Calculated properties

r2SCAN+rVV10 predicts that the reaction I(g) → I(surface) on Nb(110) slab, initially bare, with I surface coverage of 1.1 atoms per square nanometre (0.92 nm² surface cell) (remark: this method missed its lab check) has a mean energy change of the reaction on going from zero to this coverage of -4.30 eV.
RPBE predicts that B diffusion along the Σ3 (112)[1-10] symmetric tilt grain boundary in fcc Rh (remark: the same calculation in r2SCAN missed its lab check) has a segregation energy relative to the most stable site in bulk Rh (negative = favourable) of -0.95 eV.